formula & symmetry & system & method & average outward movement of the atoms coordinating the defect site [Å] & maximum host-atom displacement [Å] \\
\hline
Cd3Zn4S7 & Cm & neutral S vacancy (site 4 of 7), 28-atom cell & DFT-r2SCAN & -0.281 & 0.677 \\